Calculated properties

Within optB88-vdW//rev-vdW-DF2, the reaction Mo(C6H6)2(g) + 2 SiHCl3(g) + 2 H2(g) → MoSi2(s) + 2 C6H6(g) + 6 HCl(g) (remark: this method missed its lab check, putting depositions too far uphill) is found to have a reaction free energy with each gas at 1 bar (200 °C) of -0.01 eV.
Within rev-vdW-DF2, the reaction 2 Ru(Me-amd)2(CO)2(g) + 9 SiH2Cl2(g) → Ru2Si3(s) + 6 SiHCl3(g) + 4 CH3NCCH2(g) + 4 HCN(g) + 4 CO(g) + 12 H2(g) (Me-amd: N,N'-dimethylacetamidinate) (remark: this method missed its lab check, putting depositions too far uphill) is found to have a reaction free energy with each gas at 1 bar (200 °C) of -0.37 eV.